DFT results

ScTiP (P4/nmm), (100) surface, 13.0 Å film
functional: GGA-PBEsol
density of states N(E) averaged over approximately E_F ± 0.2 eV: 1.096 states/eV per atom

Zr2N(001) surface (I41/amd, no. 141), slab thickness = 7.1 Å
functional: r²SCAN
density of states N(E) averaged over approximately E_F ± 0.2 eV: 0.464 states/eV per atom

IrRhAl4, (010) film, about 7 Å thick (on the ordered crystal's own axes)
functional: LDA
density of states N(E) averaged over approximately E_F ± 0.2 eV: 0.391 states/eV per atom

MgAg8In2(100) surface (C2/m, no. 12), slab thickness = 21.5 Å
functional: vdW-DF-C09
density of states N(E) averaged over approximately E_F ± 0.2 eV: 0.294 states/eV per atom

PbS2, (010) thin film, ~10 Å thick, outermost Pb replaced by Mn
functional: rMS-RPBEl
density of states N(E) averaged over approximately E_F ± 0.2 eV: 0.094 states/eV per atom
spin polarisation of the electronic states near the Fermi level: -9.71 %
largest on-site spin moment: 4.450 μ_B

MgNiSi (Pnma), (010) surface, 7.9 Å film
functional: GGA-PBEsol
density of states N(E) averaged over approximately E_F ± 0.2 eV: 0.453 states/eV per atom

TaCrGaC(11-20) surface (P-3m1, no. 164), slab thickness = 4.5 Å
functional: GGA-PBEsol
density of states N(E) averaged over approximately E_F ± 0.2 eV: 0.615 states/eV per atom
spin polarisation of the electronic states near the Fermi level: 0.68 %
largest on-site spin moment: 0.597 μ_B

FeIr2Ni(100) surface (I-4m2, no. 119), slab thickness = 7.3 Å
functional: r²SCAN
density of states N(E) averaged over approximately E_F ± 0.2 eV: 0.832 states/eV per atom
spin polarisation of the electronic states near the Fermi level: -8.21 %
largest on-site spin moment: 3.262 μ_B